Computed values

Q: What does rVV10 give for a 2D sheet of Sr2CaI6 (space group C2/m) (1 layer)?
A: The ionization potential (IP) is 6.83 eV.